Computed values

rock-salt TiN (Fm-3m) by r2SCAN, for its lowest face -> E<sub>surf</sub> 1.52 J/m^2, work function Φ 2.75 eV; vs lab value: work function 3.74 eV (approximate value)